{"formula": "ML PbI₂/Pt(111) interface", "xc": "r2SCAN+rVV10 with HSE06 band edges", "remark": "this method failed a lab check: a barrier's change between two contacts, against spectra", "Schottky barrier Φp [eV]": 2.051}